DFT results

α-cristobalite SiO2(101) with 4.9 single silanols per nm², band of the C-H stretch of CH bonded to two C and Ru (5 modes per cell) at the reacting site before the step O-Ru(C5H5)* + HCOOH → O-Ru(O2CH)* + CpH (earlier: RuCp2 binds at O-H and loses Cp as CpH), 1.6 nm² cell by GGA-PBEsol → average length of the bonds undergoing the stretching vibration 1.092 Å